Simulation summary

YbSi (Cmcm), ε_[100] = +0.8%, uniaxial / r²SCAN / average volume per atom 23.0 Å^3/atom
LaYCu2Sb4 (P4mm), -1.2% uniaxial strain along [100] / MACE-MPA-0 (machine-learned potential) / average volume per atom 24.1 Å^3/atom